Calculated properties

crystal	method	remark	energy of mixing from Si and Sn in the Fd-3m structure [meV/atom]
zincblende Sn$_{0.5}$Si$_{0.5}$	GGA-PBEsol	doubtful: it includes the strain energy of another functional's geometry	140.1